First-principles data

When the gas-phase reaction MgCp(CF3) → MgCp + CF3 is calculated with a collision-limit estimate on CCSD(T)//PBE0-D3(BJ) (remark: not checked against measurements), the upper-bound log10 k(p→∞) at 200 °C, with k in s⁻¹ is -13.8, the upper-bound log10 k(p→∞) at 300 °C, with k in s⁻¹ is -8.2 and the upper-bound log10 k(p→∞) at 400 °C, with k in s⁻¹ is -4.2.
When the gas-phase reaction Ga(SiCl3)Cl2 → GaCl2 + SiCl3 is calculated with a collision-limit estimate on ωB97M-V//PBE0-D3(BJ) (remark: not checked against measurements), the upper-bound log10 k(p→∞) at 400 °C, with k in s⁻¹ is -2.4.
We ran a collision-limit estimate on PBE0-D3(BJ) on the gas-phase reaction [La(NHMe)3]2 → 2 La(NHMe)3 (remark: not checked against measurements) and found that its upper-bound log10 k(p→∞) at 300 °C, with k in s⁻¹ is 0.4.
We ran a collision-limit estimate on r2SCAN-D4//PBE0-D3(BJ) on the gas-phase reaction [Ti(CF3)4]2 → 2 Ti(CF3)4 (remark: not checked against measurements; the functionals disagree widely; a species has a lower, rearranged form) and found that its upper-bound log10 k(p→∞) at 200 °C, with k in s⁻¹ is 1.1, its upper-bound log10 k(p→∞) at 300 °C, with k in s⁻¹ is 4.6 and its upper-bound log10 k(p→∞) at 400 °C, with k in s⁻¹ is 7.0.
When the gas-phase reaction W(CO)5(NH3) → W(CO)5 + NH3 is calculated with a collision-limit estimate on CCSD(T)//PBE0-D3(BJ) (remark: not checked against measurements), the upper-bound log10 k(p→∞) at 200 °C, with k in s⁻¹ is 1.9, the upper-bound log10 k(p→∞) at 300 °C, with k in s⁻¹ is 4.6 and the upper-bound log10 k(p→∞) at 400 °C, with k in s⁻¹ is 6.4.
We ran a collision-limit estimate on ωB97M(2)//PBE0-D3(BJ) on the gas-phase reaction La(Me-amd)3 → La(Me-amd)2 + Me-amd (Me-amd: N,N'-dimethylacetamidinato) (remark: not checked against measurements) and found that its upper-bound log10 k(p→∞) at 200 °C, with k in s⁻¹ is -30.1, its upper-bound log10 k(p→∞) at 300 °C, with k in s⁻¹ is -21.4 and its upper-bound log10 k(p→∞) at 400 °C, with k in s⁻¹ is -15.3.
When the gas-phase reaction Al(SiH3)3 → Al(SiH3)2 + SiH3 is calculated with a collision-limit estimate on CCSD(T)//PBE0-D3(BJ) (remark: not checked against measurements), the upper-bound log10 k(p→∞) at 200 °C, with k in s⁻¹ is -12.7, the upper-bound log10 k(p→∞) at 300 °C, with k in s⁻¹ is -7.3 and the upper-bound log10 k(p→∞) at 400 °C, with k in s⁻¹ is -3.5.
We ran a collision-limit estimate on PBE0-D3(BJ) on the gas-phase reaction Ti(NEt2)(OMe)3 → Ti(OMe)3 + NEt2 (remark: not checked against measurements) and found that its upper-bound log10 k(p→∞) at 200 °C, with k in s⁻¹ is -10.2, its upper-bound log10 k(p→∞) at 300 °C, with k in s⁻¹ is -4.9 and its upper-bound log10 k(p→∞) at 400 °C, with k in s⁻¹ is -1.1.